When I diffusing interstitially in W in No. 229 (I adjacent to 8 W at the highest saddle of the three-dimensional diffusion path, with host W shifted out of lattice positions) is calculated with r2SCAN, the lower vibrational energy ħω of I perpendicular to the migration path (host atoms fixed) is 28 meV and the higher vibrational energy ħω of I perpendicular to the migration path (host atoms fixed) is 35 meV.
We ran r2SCAN on an I interstitial in CuAl2 in No. 140 (preferred site, I with 8 Al and 4 Cu as neighbors, host Al displaced from regular lattice positions) and found that its energy quantum of the softest of the three localised iodine vibrations with the host held fixed is 17 meV, its intermediate ħω of the three localized I modes in a rigid host lattice is 19 meV and its highest I vibrational frequency ħω in the rigid-lattice approximation is 19 meV.